Computed values

the second transition state in the aqueous oxidation of the Ge-Si bond of Ge(OH)2F-SiH3 (a cluster model of SiGe) by HO2⁻ (3 further explicit waters, etchant at 1 mol/L, multistep oxidation; at this point: Si-O forms and Ge-O breaks) was studied in B3LYP-D4/C-PCM, where its interatomic distance r(Ge-Si) for the bond to the departing group equals 2.381 Å and its imag. freq. (abs. value) equals 84 1/cm.